DFT results

r²SCAN+D3(BJ) predicts that C10H5ClO3 in P-1 (at 4 GPa) (remark: doubtful) has a hole eff. mass (directional harmonic avg.) of 6.969 mₑ.
DFT-PBEsol predicts that PbFeGe in Pbcm has a mean atomic volume of 17 Å^3/atom.
DFT-PBEsol predicts that NiCo3Si8 in Cmmm has a calculated band gap Eg of 0.0 eV.
DFT-PBEsol predicts that Sc4InY2Sb7 in R-3m (at 4.5 GPa) has a DOS within ~0.4 eV of EF of 0.320 states/eV per atom.
DFT-HSE06 gives Al2K2S3Te in C2 a mean atomic volume of 28 Å^3/atom.
DFT-HSE06 gives Al3GaNi4La2 in P-4m2 (fixed La2Pt4GaAl3 cell) a calculated band gap Eg of 0.0 eV.
SevenNet-0 (machine-learned potential) gives Na2BeGeO4 in I-4 a mean atomic volume of 12 Å^3/atom.
DFT-PBEsol predicts that Ni3CeB2 in P6/mmm has a mean atomic volume of 11 Å^3/atom.